Calculated properties

Calculations on gaseous PF2Cl (name: chlorodifluorophosphine) with binary-encounter-Bethe (BEB) theory on G0W0 levels//ωB97X-D3(BJ) (remark: not checked against measurements) yield a ⟨σ_ion v⟩ for Maxwellian electrons at kT_e = 2 eV of 8.6e-17 m³/s, a ⟨σ_ion v⟩ for Maxwellian electrons at kT_e = 3 eV of 9.2e-16 m³/s, a ⟨σ_ion v⟩ for Maxwellian electrons at kT_e = 5 eV of 7.5e-15 m³/s and a ⟨σ_ion v⟩ for Maxwellian electrons at kT_e = 10 eV of 4.6e-14 m³/s.
Calculations on gaseous MoF5 (name: molybdenum pentafluoride) with binary-encounter-Bethe (BEB) theory on G0W0 levels//ωB97X-D3(BJ) (remark: not checked against measurements) yield a ⟨σ_ion v⟩ for Maxwellian electrons at kT_e = 2 eV of 4e-17 m³/s, a ⟨σ_ion v⟩ for Maxwellian electrons at kT_e = 3 eV of 5.2e-16 m³/s, a ⟨σ_ion v⟩ for Maxwellian electrons at kT_e = 5 eV of 5.4e-15 m³/s and a ⟨σ_ion v⟩ for Maxwellian electrons at kT_e = 10 eV of 4.2e-14 m³/s.
Calculations on gaseous MoBr(CO)3 (name: bromotricarbonylmolybdenum) with binary-encounter-Bethe (BEB) theory on G0W0 levels//ωB97X-D3(BJ) (remark: not checked against measurements) yield a ⟨σ_ion v⟩ for Maxwellian electrons at kT_e = 2 eV of 6.9e-16 m³/s, a ⟨σ_ion v⟩ for Maxwellian electrons at kT_e = 3 eV of 4.8e-15 m³/s, a ⟨σ_ion v⟩ for Maxwellian electrons at kT_e = 5 eV of 2.8e-14 m³/s and a ⟨σ_ion v⟩ for Maxwellian electrons at kT_e = 10 eV of 1.3e-13 m³/s.
With binary-encounter-Bethe (BEB) theory on G0W0 levels//ωB97X-D3(BJ), we obtain for gaseous Sb(OEt)2 (name: diethoxoantimony) (remark: not checked against measurements) a ⟨σ_ion v⟩ for Maxwellian electrons at kT_e = 2 eV of 7e-16 m³/s, a ⟨σ_ion v⟩ for Maxwellian electrons at kT_e = 3 eV of 4.7e-15 m³/s, a ⟨σ_ion v⟩ for Maxwellian electrons at kT_e = 5 eV of 2.8e-14 m³/s and a ⟨σ_ion v⟩ for Maxwellian electrons at kT_e = 10 eV of 1.4e-13 m³/s.
With binary-encounter-Bethe (BEB) theory on Hartree-Fock orbitals with an ωB97M-V threshold, we obtain for gaseous TiCp2Me (name: bis(cyclopentadienyl)(methyl)titanium) (remark: not checked against measurements) a ⟨σ_ion v⟩ for Maxwellian electrons at kT_e = 2 eV of 1.4e-15 m³/s, a ⟨σ_ion v⟩ for Maxwellian electrons at kT_e = 3 eV of 8.4e-15 m³/s and a ⟨σ_ion v⟩ for Maxwellian electrons at kT_e = 5 eV of 4.5e-14 m³/s.
With binary-encounter-Bethe (BEB) theory on G0W0 levels//ωB97X-D3(BJ), we obtain for gaseous Ta(OEt)5 (name: pentaethoxotantalum) (remark: not checked against measurements) a ⟨σ_ion v⟩ for Maxwellian electrons at kT_e = 2 eV of 8.4e-16 m³/s, a ⟨σ_ion v⟩ for Maxwellian electrons at kT_e = 3 eV of 7.5e-15 m³/s, a ⟨σ_ion v⟩ for Maxwellian electrons at kT_e = 5 eV of 5.2e-14 m³/s and a ⟨σ_ion v⟩ for Maxwellian electrons at kT_e = 10 eV of 2.9e-13 m³/s.
Calculations on gaseous CrCp (name: (cyclopentadienyl)chromium) with binary-encounter-Bethe (BEB) theory on G0W0 levels//ωB97X-D3(BJ) (remark: not checked against measurements) yield a ⟨σ_ion v⟩ for Maxwellian electrons at kT_e = 2 eV of 1.6e-15 m³/s, a ⟨σ_ion v⟩ for Maxwellian electrons at kT_e = 3 eV of 7.9e-15 m³/s, a ⟨σ_ion v⟩ for Maxwellian electrons at kT_e = 5 eV of 3.6e-14 m³/s and a ⟨σ_ion v⟩ for Maxwellian electrons at kT_e = 10 eV of 1.5e-13 m³/s.
With binary-encounter-Bethe (BEB) theory on G0W0 levels//ωB97X-D3(BJ), we obtain for gaseous WO(NMe2)2 (name: bis(dimethylamido)oxotungsten) (remark: not checked against measurements) a ⟨σ_ion v⟩ for Maxwellian electrons at kT_e = 2 eV of 1.9e-15 m³/s, a ⟨σ_ion v⟩ for Maxwellian electrons at kT_e = 3 eV of 9.5e-15 m³/s, a ⟨σ_ion v⟩ for Maxwellian electrons at kT_e = 5 eV of 4.4e-14 m³/s and a ⟨σ_ion v⟩ for Maxwellian electrons at kT_e = 10 eV of 1.9e-13 m³/s.
Calculations on gaseous TiMe (name: methyltitanium) with binary-encounter-Bethe (BEB) theory on G0W0 levels//ωB97X-D3(BJ) (remark: not checked against measurements) yield a ⟨σ_ion v⟩ for Maxwellian electrons at kT_e = 2 eV of 1.4e-15 m³/s, a ⟨σ_ion v⟩ for Maxwellian electrons at kT_e = 3 eV of 6.5e-15 m³/s, a ⟨σ_ion v⟩ for Maxwellian electrons at kT_e = 5 eV of 2.6e-14 m³/s and a ⟨σ_ion v⟩ for Maxwellian electrons at kT_e = 10 eV of 9.1e-14 m³/s.
With binary-encounter-Bethe (BEB) theory on G0W0 levels//ωB97X-D3(BJ), we obtain for gaseous GeCl3(StBu) (name: (tert-butanethiolato)trichlorogermane) (remark: not checked against measurements) a ⟨σ_ion v⟩ for Maxwellian electrons at kT_e = 2 eV of 5.5e-16 m³/s, a ⟨σ_ion v⟩ for Maxwellian electrons at kT_e = 3 eV of 5.1e-15 m³/s, a ⟨σ_ion v⟩ for Maxwellian electrons at kT_e = 5 eV of 3.7e-14 m³/s and a ⟨σ_ion v⟩ for Maxwellian electrons at kT_e = 10 eV of 2e-13 m³/s.
Calculations on gaseous AsMe2(NHtBu) (name: (tert-butylamino)dimethylarsine) with binary-encounter-Bethe (BEB) theory on G0W0 levels//ωB97X-D3(BJ) (remark: not checked against measurements) yield a ⟨σ_ion v⟩ for Maxwellian electrons at kT_e = 2 eV of 7.8e-16 m³/s, a ⟨σ_ion v⟩ for Maxwellian electrons at kT_e = 3 eV of 5.7e-15 m³/s, a ⟨σ_ion v⟩ for Maxwellian electrons at kT_e = 5 eV of 3.6e-14 m³/s and a ⟨σ_ion v⟩ for Maxwellian electrons at kT_e = 10 eV of 1.8e-13 m³/s.
With binary-encounter-Bethe (BEB) theory on Hartree-Fock orbitals with an ωB97M-V threshold, we obtain for gaseous ScCl2(OtBu) (name: (tert-butoxo)dichloroscandium) (remark: not checked against measurements) a ⟨σ_ion v⟩ for Maxwellian electrons at kT_e = 2 eV of 2.8e-16 m³/s, a ⟨σ_ion v⟩ for Maxwellian electrons at kT_e = 3 eV of 3e-15 m³/s, a ⟨σ_ion v⟩ for Maxwellian electrons at kT_e = 5 eV of 2.3e-14 m³/s and a ⟨σ_ion v⟩ for Maxwellian electrons at kT_e = 10 eV of 1.3e-13 m³/s.
Calculations on gaseous Ru(CO)4(NMe3) (name: tetracarbonyl(trimethylamine)ruthenium) with binary-encounter-Bethe (BEB) theory on G0W0 levels//ωB97X-D3(BJ) (remark: not checked against measurements) yield a ⟨σ_ion v⟩ for Maxwellian electrons at kT_e = 2 eV of 1.2e-15 m³/s, a ⟨σ_ion v⟩ for Maxwellian electrons at kT_e = 3 eV of 7.1e-15 m³/s, a ⟨σ_ion v⟩ for Maxwellian electrons at kT_e = 5 eV of 3.9e-14 m³/s and a ⟨σ_ion v⟩ for Maxwellian electrons at kT_e = 10 eV of 2e-13 m³/s.
With binary-encounter-Bethe (BEB) theory on G0W0 levels//ωB97X-D3(BJ), we obtain for gaseous Mo(PF3)5 (name: pentakis(trifluorophosphine)molybdenum) (remark: not checked against measurements) a ⟨σ_ion v⟩ for Maxwellian electrons at kT_e = 2 eV of 6.2e-16 m³/s, a ⟨σ_ion v⟩ for Maxwellian electrons at kT_e = 3 eV of 4.5e-15 m³/s, a ⟨σ_ion v⟩ for Maxwellian electrons at kT_e = 5 eV of 3e-14 m³/s and a ⟨σ_ion v⟩ for Maxwellian electrons at kT_e = 10 eV of 1.8e-13 m³/s.
Calculations on gaseous Si(OEt)2 (name: diethoxosilicon) with binary-encounter-Bethe (BEB) theory on G0W0 levels//ωB97X-D3(BJ) (remark: not checked against measurements) yield a ⟨σ_ion v⟩ for Maxwellian electrons at kT_e = 2 eV of 4.1e-16 m³/s, a ⟨σ_ion v⟩ for Maxwellian electrons at kT_e = 3 eV of 3.4e-15 m³/s, a ⟨σ_ion v⟩ for Maxwellian electrons at kT_e = 5 eV of 2.3e-14 m³/s and a ⟨σ_ion v⟩ for Maxwellian electrons at kT_e = 10 eV of 1.2e-13 m³/s.
With binary-encounter-Bethe (BEB) theory on Hartree-Fock orbitals with an ωB97M-V threshold, we obtain for gaseous ZnCl(OAc) (name: (acetato)chlorozinc) (remark: not checked against measurements) a ⟨σ_ion v⟩ for Maxwellian electrons at kT_e = 2 eV of 1.4e-16 m³/s and a ⟨σ_ion v⟩ for Maxwellian electrons at kT_e = 3 eV of 1.5e-15 m³/s.